Task: estimate the r²SCAN + Landauer transport result for the Σ31 (651)[-111] symmetric tilt grain boundary in fcc Cu (remark: this method missed its lab check).
Answer: specific resistance 0.0933 fΩ m², mean electron reflection probability 9.81 % and Landauer conductance per area 1.052 ×10¹⁵ S/m²

Task: estimate the optB88-vdW//r²SCAN+rVV10 result for the reaction GeCl4 → GeCl3* + Cl* (opening one of the surface's Si-O bonds) on amorphous SiO2 dried to 1.4 free OH per nm², with strained Si atoms exposed (supercell area of 1.45 nm²) (remark: r2SCAN+rVV10 missed its lab check on barriers; one patch of a glass that a learned potential made; the slab has a lower form).
Answer: activation barrier (from the adsorbed state) 0.59 eV and transition-state energy (relative to the separated reactants) -0.15 eV